First-principles data

formula  system  theory  remark  ΔBE(In 3d) relative to the In mean in the defect-free film [eV]
reduced-density amorphous InGaZnO$_{4}$ (ρ = 5.53 g cm⁻³)  In atom (neighbours O at 2.04, 2.06, 2.15, 2.20, 2.53 and 2.59 Å; nearest metal Zn at 2.98 Å), defect-free, quenched sample 4  LAK ΔSCF on r²SCAN geometries  not checked against measurements; a learned potential made the glass  0.12